DFT results

formula, space group, theory, result
VRh4Ga3, P4/mmm, r2SCAN, net magnetic moment μ 0.00 μB per atom
Rb₄N₂Br₃, C2/c, r2SCAN+rVV10, ΔEf -1.35 eV/atom
YMgAl, Imma, r2SCAN, mean Bader basin volume V_Bader of Y 19.7 Å3; mean Bader basin volume V_Bader of Mg 9.1 Å3; mean Bader basin volume V_Bader of Al 39.3 Å3
Sr₃Rh₄Pb₁₃, Pm3̄n, r2SCAN, ħω_p 2.27 eV; square root of the mean-square Fermi velocity 3.35 ×10⁵ m/s; resistivity–mean free path product (ρλ) 35.9 ×10⁻¹⁶ Ω m²